Calculated properties

We ran RPBE on rescaled r2SCAN geometries on a Br interstitial defect (Br_i) in TiSi2 (space group #70) (minimum-energy configuration, Br_Si plus kicked-out Si, Br coordination 5 Ti + 10 Si, off-lattice host Si, Br2(g) as the Br reservoir) (remark: not checked against measurements) and found that its solution energy without ZPE correction is 4.32 eV and its energy of dissolution (r2SCAN ZPVE included) is 4.34 eV.